fluorinated ($\bar{1}$11) facet of m-HfO$_2$ carrying 18.3 F per square nanometre, reaction Hf(HCOO)3* + F* → Hf vacancy + HfF(HCOO)3(g) at a top Hf atom (originally bonded to 6 F; already out on the surface, 6.3 Å from its lattice site), in a rebuilt form of the surface, 1.31 nm² cell
functional: ωB97M-V//r2SCAN+rVV10
remark: not checked against measurements; includes a rearrangement of the surface; the surface has many rebuilt forms, and lower ones may exist; the surface is metastable, as it has a lower form
desorption energy of the volatile etch product: 3.91 eV

adsorbate-free α-Al$_2$O$_3$(0001), reaction AlCl3(en)* + 3 H* (on O) → Al vacancy holding 3 H + AlCl3(en)(g) (en = ethylenediamine) at a top Al atom (originally bonded to 3 O), 1.37 nm² cell
functional: HSE06-D3(BJ)//r2SCAN+rVV10
remark: not checked against measurements; a state may be metastable
desorption energy of the volatile etch product: 3.82 eV

clean Y$_2$O$_3$(111) surface of the bixbyite phase, reaction Y(tfac)3* + 3 H* (on O) → Y vacancy holding 3 H + Y(tfac)3(g) (tfac = trifluoroacetylacetonate) at a top Y atom (originally bonded to 5 O), 1.94 nm² cell
functional: rev-vdW-DF2//r2SCAN+rVV10
remark: not checked against measurements; a state may be metastable
desorption energy of the volatile etch product: 5.07 eV

ZnF$_2$(110) + 1 ZnF$_2$ unit, reaction Zn(Me2amd)* + F* → ZnF(Me2amd)(g) (Me2amd = N,N'-dimethylacetamidinate) at the added Zn atom (originally bonded to 5 F), 1.65 nm² cell
functional: ωB97M-V//r2SCAN+rVV10
remark: not checked against measurements
desorption energy of the volatile etch product: 2.87 eV

SnF4(001), reaction Sn(CH3COO)4* → Sn vacancy + Sn(CH3COO)4(g) at a top Sn atom (originally bonded to 6 F), 1.65 nm² cell
functional: ωB97M-V//r2SCAN+rVV10
remark: not checked against measurements
desorption energy of the volatile etch product: 4.18 eV

GaF3(01-12) at its fivefold site, reaction Ga(acnac)2* + F* → Ga vacancy + GaF(acnac)2(g) (acnac = 4-iminopent-2-en-2-olate) at a top Ga atom (originally bonded to 5 F), 2.01 nm² cell
functional: r2SCAN+rVV10
remark: not checked against measurements; a state may be metastable
desorption energy of the volatile etch product: 4.54 eV

fivefold-coordinated site on ScF$_3$(100), reaction Sc(dmae)2* + F* → Sc vacancy + ScF(dmae)2(g) (dmae = 2-dimethylaminoethoxide) at a top Sc atom (originally bonded to 5 F), 1.62 nm² cell
functional: ωB97M-V//r2SCAN+rVV10
remark: not checked against measurements; a state may be metastable; includes a rearrangement of the surface; the vacancy's form may be peculiar to r2SCAN+rVV10
desorption energy of the volatile etch product: 6.14 eV

SrF$_2$(111), reaction Sr(HCOO)* + F* → Sr vacancy + SrF(HCOO)(g) at a top Sr atom (originally bonded to 7 F), 1.29 nm² cell
functional: RPBE//r2SCAN+rVV10
remark: not checked against measurements
desorption energy of the volatile etch product: 4.34 eV

YF3(010), reaction Y(Me2amd)3* → Y vacancy + Y(Me2amd)3(g) (Me2amd = N,N'-dimethylacetamidinate) at a top Y atom (originally bonded to 8 F), 1.66 nm² cell
functional: RPBE//r2SCAN+rVV10
remark: not checked against measurements; a state may be metastable
desorption energy of the volatile etch product: -0.95 eV

MnCl$_2$(10$\bar{1}$4), reaction Mn(CNCH3)* + 2 Cl* → Mn vacancy + MnCl2(CNCH3)(g) at a top Mn atom (originally bonded to 5 Cl), 1.58 nm² cell
functional: rev-vdW-DF2//r2SCAN+rVV10
remark: not checked against measurements
desorption energy of the volatile etch product: 2.26 eV

CuCl$_2$(001), reaction Cu(NMe2)* + Cl* → Cu vacancy + CuCl(NMe2)(g) at a top Cu atom (originally bonded to 4 Cl), 1.67 nm² cell
functional: RPBE//r2SCAN+rVV10
remark: not checked against measurements; a lower magnetic state may exist; its electronic state is in doubt
desorption energy of the volatile etch product: 0.02 eV

α-AlF3(01-12) at its sixfold site, reaction Al(acnac)3* → Al vacancy + Al(acnac)3(g) (acnac = 4-iminopent-2-en-2-olate) at a top Al atom (originally bonded to 6 F), 1.92 nm² cell
functional: HSE06-D3(BJ)//r2SCAN+rVV10
remark: not checked against measurements; a state may be metastable; crowded by its periodic images
desorption energy of the volatile etch product: 3.74 eV

LaF3(0001), reaction La(acnac)3* → La vacancy + La(acnac)3(g) (acnac = 4-iminopent-2-en-2-olate) at a top La atom (originally bonded to 9 F), 1.33 nm² cell
functional: RPBE//r2SCAN+rVV10
remark: not checked against measurements; a state may be metastable; crowded by its periodic images
desorption energy of the volatile etch product: -0.89 eV

LiF(100), reaction Li(NH2)* → Li vacancy + Li(NH2)(g) at a top Li atom (originally bonded to 5 F), 1.18 nm² cell
functional: RPBE//r2SCAN+rVV10
remark: not checked against measurements
desorption energy of the volatile etch product: 2.48 eV

bare MgO(100), reaction MgCl2(THF)* + 2 H* (on O) → Mg vacancy holding 2 H + MgCl2(THF)(g) at a top Mg atom (originally bonded to 5 O), 1.41 nm² cell
functional: HSE06-D3(BJ)//r2SCAN+rVV10
remark: not checked against measurements; a state may be metastable
desorption energy of the volatile etch product: 3.72 eV

NiCl$_2$(10$\bar{1}$4), reaction Ni(acnac)2* → Ni vacancy + Ni(acnac)2(g) (acnac = 4-iminopent-2-en-2-olate) at a top Ni atom (originally bonded to 5 Cl), 1.44 nm² cell
functional: r2SCAN+rVV10
remark: not checked against measurements
desorption energy of the volatile etch product: 2.26 eV